Calculated properties

amorphous ternary oxide containing indium and gallium in a mole ratio of 1 to 2, Ga atom (bonded to 4 O; 2.78 Å from the defect) at interstitial H (charge -1; as a hydroxyl; nearest metals Ga at 2.5 Å, In at 2.6 Å, Ga at 2.8 Å, In at 2.9 Å and Ga at 2.9 Å); HSE06 on r2SCAN geometries (remark: such values missed their lab check; a learned potential made the glass; metals trap two of the electrons, and in HSE06 such forms are almost never as stable as charge +1; includes a lasting rearrangement of the glass; the sign means little, as η is near 1); quadrupole coupling C_Q of ⁷¹Ga -11.5 MHz
amorphous ternary oxide containing gallium and zinc in a mole ratio of 2 to 1, Ga atom (bonded to 4 O; 3.61 Å from the defect) at an O vacancy holding one H (charge -1; as H on metal; the missing O was bonded to 2 Ga and 2 Zn; nearest metals Ga at 1.8 Å, Zn at 2.1 Å, Zn at 2.1 Å, Ga at 2.4 Å and Ga at 3.3 Å); DFT (r2SCAN) (remark: such values missed their lab check; a learned potential made the glass; metals trap two of the electrons; includes a lasting rearrangement of the glass); quadrupole coupling C_Q of ⁷¹Ga 22.6 MHz; field-gradient asymmetry η 0.12